DFT results

LDA run on Ta4FeTe4Se4 (F-43m) (remark: not the ground state; doubtful: it includes the strain energy of another functional's geometry) finished: formation energy = -0.38 eV/atom
r2SCAN+rVV10 run on Pb4SSeTe2 (C2) (remark: doubtful: it includes the strain energy of another functional's geometry) finished: formation energy = -0.56 eV/atom